Simulation summary

regular Si-Si bond near the interface of SiO2 on Si(001) under 1.5% biaxial compression, 1.5 Å into the Si from interface 1, at a site bonded to 1 O + 3 Si
functional: r2SCAN meta-GGA
remark: one site in one model; shallow levels aren't counted; a lower state of another sort isn't counted
stable charge across the gap of Si: 0.00 e